Crystal; Space group; Case; Functional; Remark; Result; observed
WSSe; -; sheet, +3% biaxial strain in its plane; WC; -; softest optical mode frequency at q = 0 (negative if unstable) 196.7 cm⁻¹; -
rhombohedral ordered Mg0.125Zn0.875O; R3m; -; LDA; -; conduction-band effective mass 0.14 m_e; -
orthorhombic CoO4Y2; Cmce; -; PBE+U; -; "cell length a 5.312 Å; lattice parameter b 11.72 Å; unit-cell parameter c 5.661 Å"; -
monoclinic BaPb7S12Zn4; Pm; -; LDA; -; conduction-band effective mass 0.28 m_e; -
rhombohedral ordered Sn0.2Si0.8; R3m; -0.75% biaxial strain in the (0001) plane; r2SCAN; -; "E_strain 1.515 meV per atom; mean biaxial stress (tension positive) -1.436 GPa"; -
NaPtCoF6; P42nm; -; r2SCAN; -; largest local spin magnetic moment μ_spin 2.750 μ_B; -
monoclinic GaO3Sc; Cm; -; rev-vdW-DF2; -; conduction-band effective mass 0.41 m_e; -
trigonal MnP2Ta; P-3m1; on the lattice of MnVP2; PBE; -; "⟨dNN⟩ 2.318 Å; ⟨d⟩ from the Ta site to its 6 NNs 2.479 Å"; -
rhombohedral Cl6GaTi; R3; -; optB88-vdW; -; atomic volume 23.0 A^3/atom; -
rhombohedral In2MgS6Ti; R3; on the lattice of MgBi2TiS6; PBEsol; -; "⟨dNN⟩ 2.521 Å; ⟨d⟩ from the In site to its 6 NNs 2.696 Å"; -
tetragonal ordered Mg0.5Zn0.5SnO2; P4mm; -; LDA; doubtful: it includes the strain energy of another functional's geometry; ΔEf -1.72 eV per atom; -
tetragonal ordered Al0.625Ga0.375N; P-4; -; HSE06@PBE; -; theoretical VBM–CBM gap 4.32 eV; -
orthorhombic yttrium chromite; Pnma; +3.6% shear strain between [100] and [001]; mBJ; not the ground state; largest local spin magnetic moment μ_spin 2.731 μ_B; unstrained YCrO3 (Pnma): ordered moment = 2.96 μB (for Cr, 4.2 K)
trigonal Mg4O9Sb2; P-3c1; -; PBE; without LO-TO splitting; highest-frequency Γ mode without LO–TO splitting 687 cm⁻¹; -
ordered HfSnTe0.5S1.5Se2; -; two-dimensional crystal, +1% biaxial strain in its plane; PBEsol; -; work function φ 5.99 eV; -
titanium trifluoride; -; two-dimensional crystal, +1% biaxial strain in its plane; WC; -; "density of states within about 0.2 eV of the Fermi energy 0.991 states/eV per atom; spin polarization near EF 100 %; largest local spin magnetic moment μ_spin 0.730 μ_B"; -